monoclinic CaI₂·2H₂O (C2/m, monoclinic) by r²SCAN+rVV10 => per-axis rms displacement of Ca atoms from equilibrium at 298 K 0.171 angstrom, per-axis rms displacement of O atoms from equilibrium at 298 K 0.236 angstrom, per-axis rms displacement of H atoms from equilibrium at 298 K 0.291 angstrom, per-axis rms displacement of I atoms from equilibrium at 298 K 0.188 angstrom
rhombohedral Bi₃O₃(AsO₄) (R3m, rhombohedral) by HSE => optical dielectric constant 4.67, refractive index n 2.16, birefringence 0.098, sub-gap reflectivity R 0.135, electronic polarizability volume 22.4 Å³ per formula unit
orthorhombic ScGaS₃ (Pnma, orthorhombic), p-type transport by r²SCAN+SOC => peak thermoelectric power factor per relaxation time at 300 K 11 ×10¹⁰ W/(m K² s), peak thermoelectric power factor per relaxation time at 600 K 26 ×10¹⁰ W/(m K² s), peak thermoelectric power factor per relaxation time at 900 K 38 ×10¹⁰ W/(m K² s)
YZnAsO (P4/nmm) by r²SCAN+SOC => intrinsic carrier concentration at 900 K 1.9e+16 per cm³
zircon-type samarium arsenate, p-type transport by HSE => S (300 K, doping 1e+18 cm⁻³) 777 μV/K, S (300 K, doping 1e+19 cm⁻³) 579 μV/K, S (300 K, doping 1e+20 cm⁻³) 381 μV/K, S (300 K, doping 1e+21 cm⁻³) 188 μV/K
hexagonal Ti₃GaC₂ (P6₃/mmc, hexagonal), Ga 2p, reference: gallium, in space group 64 by r²SCAN => core-electron binding energy (CEBE) measured from the Fermi level 1115.70 eV, core-level binding energy shift -0.70 eV, initial-state term of the binding energy shift ΔEB -0.72 eV, final-state relaxation component of ΔBE 0.02 eV
Ba3V2O7 (I4/mmm) by r²SCAN+U and PBEsol+U (remark: has imaginary modes) => optical dielectric constant 6.00, refractive index n 2.45, birefringence 0.043, sub-gap reflectivity R 0.177, electronic polarizability volume 25.1 Å³ per formula unit, highest polar longitudinal optical phonon frequency 658 1/cm
trigonal CaSnTeO₆ (P312, trigonal) by r²SCAN => optical dielectric constant 3.35, ionic permittivity 5.61, refractive index n 1.83, birefringence 0.174, sub-gap reflectivity R 0.086, electronic polarizability volume 12.7 Å³ per formula unit
C2H6BaN8O4 (C2/c), holes by HSE06+SOC (remark: The holes are so heavy that they may hop rather than move in bands, which the calculation assumes) => S (600 K, doping 1e+18 cm⁻³) 777 μV/K, S (600 K, doping 1e+19 cm⁻³) 578 μV/K, S (600 K, doping 1e+20 cm⁻³) 380 μV/K, S (600 K, doping 1e+21 cm⁻³) 182 μV/K
augelite (Al₂(PO₄)(OH)₃) by r²SCAN (remark: without LO-TO splitting) => maximum zone-center phonon frequency (no LO-TO splitting) 3702 1/cm
trigonal Ca₃Ga₃SbSi₂O₁₄ (P321, trigonal) by r²SCAN => effective e33 along the optimum direction 0.32 C m⁻², maximum longitudinal piezoelectric strain constant 4.5 pC/N, maximum shear piezoelectric charge constant 34.2 pC/N, abs(dh) 0.0 pC/N, maximum longitudinal piezoelectric voltage coefficient 20.4 mV m/N, largest electromechanical coupling k_t² 0.3 %
orthorhombic BaAg₂Se₂ (Pnma, orthorhombic) by r²SCAN+rVV10 => average phonon frequency of the Ag atoms 82 1/cm, average phonon frequency of the Ba atoms 77 1/cm, average phonon frequency of the Se atoms 127 1/cm